orthorhombic NaKO in Cmmm / HSE / V/N 20.8 Å³/atom
tetragonal Cr₄Mo(1 0 0) in I4/m, 12.9 Å film / LDA / work function φ 4.62 eV
HgGeS, (11-20) film, about 9 Å thick, with Pb for the outermost Ge / GGA-PBEsol / ionization energy 4.17 eV
orthorhombic AuPdPtMg in Pmmm / GGA-PBEsol / DOS within ~0.4 eV of EF 0.615 states/eV per atom
hexagonal Nb₅BGe₃ in P6₃/mcm, neutral Ge-site vacancy (V_Ge), 36-atom cell / r²SCAN / mean outward relaxation of the nearest neighbours around the defect -0.034 angstrom / largest displacement magnitude among host-lattice atoms 0.076 angstrom
monoclinic CdMgSeTe in Cc / GGA-PBEsol / V/N 30.2 Å³/atom
CaTi2O4 in Cmcm, Te substituting for Ti, 1 in 12 / r²SCAN / lattice constant a 3.060 angstrom / lattice parameter b 9.824 angstrom / lattice constant c 10.33 angstrom / average of the 6 shortest interatomic distances from the doping site 2.587 angstrom / relative variation of the volume per atom 3.804 %
GaAl3As2Sb2 in P3m1, (11-20) surface, 6.3 Å film / HSE / E_vac − E_CBM 4.33 eV